First-principles data

| formula | system | method | remark | log10 of the zero-point-corrected forward rate per second (at 125 °C) | log10 of the zero-point-corrected forward rate per second (at 400 °C) |
|---|---|---|---|---|---|
| •Ga≡N3 defect near the interface of SiO$_{2}$ on polar-face Al$_{0.25}$Ga$_{0.75}$N | 0.6 Å into the Al0.25Ga0.75N from interface 1, the metal face, (0001), of Al0.25Ga0.75N against SiO2, total charge 0, reaction: among the atoms of Ga-H + H2O, a step that breaks Ga-H and O-H and forms Ga-O and H-H | r2SCAN + transition-state theory with a kT/h prefactor | one path at one site in one model; a more direct path may be much lower; not checked against measurements | 0.6 | 5.8 |
| O vacancy close to an interface in the HfO$_{2}$:La/SiO$_{2}$/Si(001) stack | 4.8 Å into the amorphous HfO2 from interface 2, the first interface of SiO2 with HfO2, total charge 0, reaction: the O vacancy + H2 → 2 H on its cations | RPBE + transition-state theory with a kT/h prefactor | one path at one site in one model; the reactants have a lower arrangement; not checked against measurements | 10.4 | 11.6 |